Calculated properties

Compound & Symmetry & Method & Remark & Highest phonon wavenumber at q = 0 (without LO–TO splitting) [1/cm] \\
\hline
Mg3Sc2Ru & P4/mmm & MACE-MPA-0 (machine-learned potential) & without LO-TO splitting & 244 \\
PtBaK2O4 & #119 & DFT-PBEsol & without LO-TO splitting & 698 \\
ordered In0.5Sc0.5N & #122 & PET-MAD-S 1.6+D3(BJ) (machine-learned potential) & without LO-TO splitting & 605 \\
RhVNb2 & #123 & optPBE-vdW & without LO-TO splitting & 266 \\